Simulation summary

- CrP2O6 [C2/c]: r²SCAN+U (remark: elastically unstable) density 3.24 g/cm³
- C18H24Br4I2S8 [C2/m]: r²SCAN+rVV10 electrons per atom (filled shells, Br 4p) 5.4, band centre from the valence band top (filled shells, Br 4p) -1.85 eV
- BaMg3In2 [P63/mmc]: r2SCAN meta-GGA colour CIELAB (L*) 82, colour CIELAB (a*) 2, colour CIELAB (b*) 4, colour CIELAB (C*) 4
- CaMgCrO4F [C2/c]: r²SCAN+U mean Bader basin volume (Ca) 12.1 Å³, mean Bader basin volume (Mg) 4.5 Å³, mean Bader basin volume (Cr) 7.5 Å³, mean Bader basin volume (O) 15.1 Å³, mean Bader basin volume (F) 13.0 Å³